First-principles data

Task: estimate the harmonic transition-state theory on r2SCAN+rVV10//rev-vdW-DF2 result for the surface reaction Mo(N(CH3)2)4(ads) → Mo(CH3NCH2)(N(CH3)2)3(ads) + H(ads) on Mo(110) at a preadsorbed O coverage of 11.4 nm⁻² (periodic surface cell of 1.75 square nanometres) (remark: the same calculation in rev-vdW-DF2 missed its lab check on clean surfaces' barriers; the layer has a lower arrangement that the search missed; any barrier to entering the layer is left out; may be too fast, as any rise to the separated fragments isn't counted).
Answer: common logarithm of the reaction probability per surface collision from the gas phase at 300 °C, layer blocking not included 0.0

Q: What does harmonic transition-state theory on RPBE//rev-vdW-DF2 give for the loss of one O atom from adsorbed O3 to the Rh(111) surface, leaving O2* and O*, at an oxygen precoverage of 9.9 atoms per nm² (periodic surface cell of 1.01 square nanometres) (remark: the saddle has no imaginary mode on a rigid slab; the layer rearranges into a higher form than its reference, and a lower one may exist; the search may have missed a lower arrangement of the layer)?
A: The common logarithm of the reaction probability per surface collision from the gas phase at 300 °C, layer blocking not included is -3.4.

Task: estimate the harmonic transition-state theory on r2SCAN+rVV10//rev-vdW-DF2 result for the reaction Ru(EtCp)2* → Ru(EtCp)* + (EtCp)* on Ru(10-15) precovered with 1.2 (EtCp) per nm² (periodic surface cell of 1.69 square nanometres) (remark: the same calculation in rev-vdW-DF2 missed its lab check on clean surfaces' barriers; may be too fast, as any rise to the separated fragments isn't counted).
Answer: common logarithm of the reaction probability per surface collision from the gas phase at 300 °C, layer blocking not included 0.0

Task: estimate the harmonic transition-state theory on r2SCAN+rVV10//rev-vdW-DF2 result for the reaction (CH3)2NNH2* → N(CH3)2* + NH2* on Ir(111) precovered with 11.6 F per nm² (1.03 nm² cell) (remark: the same calculation in rev-vdW-DF2 missed its lab check on clean surfaces' barriers; any barrier to entering the layer is left out; may be too fast, as any rise to the separated fragments isn't counted).
Answer: common logarithm of the reaction probability per surface collision from the gas phase at 300 °C, layer blocking not included 0.0

Task: estimate the harmonic transition-state theory on optB88-vdW//rev-vdW-DF2 result for the reaction AlClI2* → AlClI* + I* on Al/Co-terminated CoAl(110) (remark: the same calculation in rev-vdW-DF2 missed its lab check on barriers).
Answer: log10 of the reactive uptake coefficient per gas-surface collision at T = 300 °C 0.0

Q: What does harmonic transition-state theory on optB88-vdW//rev-vdW-DF2 give for H loss from SiH2Cl2* to form SiHCl2* and H* on the Si-terminated (111) facet of C54-type TiSi2 already bearing 8.8 Br adatoms per nm² (periodic surface cell of 1.36 square nanometres) (remark: the same calculation in rev-vdW-DF2 missed its lab check on clean surfaces' barriers; the layer has a lower arrangement that the search missed; the surface itself rearranges; counts from the reactant's rearranged layer; the top may be too high, as its layer is in a higher form than the reactant's; the search may have missed a lower arrangement of the layer; may include a further rebuilding of the surface; the layer is metastable)?
A: The common logarithm of the reaction probability per surface collision from the gas phase at 300 °C, layer blocking not included is -16.8.

Task: estimate the harmonic transition-state theory on optB88-vdW//rev-vdW-DF2 result for the reaction Ti(CH3CH(CH3)O)4* → Ti(CH3CH(CH3)O)3(CH3C(CH3)O)* + H* on Al-terminated Al3Ti(110) precovered with 5.9 CH3 per nm² (periodic surface cell of 1.87 square nanometres) (remark: the same calculation in rev-vdW-DF2 missed its lab check on clean surfaces' barriers; the barrier may be too low, as DFT didn't follow the whole path; may be too fast, as any rise to the separated fragments isn't counted).
Answer: common logarithm of the reaction probability per surface collision from the gas phase at 300 °C, layer blocking not included -18.6

Task: estimate the harmonic transition-state theory on rev-vdW-DF2 result for I loss from SiH2I2* to give SiH2I* and I* on the Si-terminated (112) facet of tetragonal-phase MoSi2 already carrying 12.1 O adatoms per nm² (periodic surface cell of 1.24 square nanometres) (remark: this method missed its lab check on clean surfaces' barriers; the layer has a lower arrangement that the search missed; the barrier may be too high, as the path starts above the reactants' lowest state; the surface itself rearranges; the layer rearranges into a higher form than its reference, and a lower one may exist; may include a further rebuilding of the surface).
Answer: common logarithm of the reaction probability per surface collision from the gas phase at 300 °C, layer blocking not included -29.4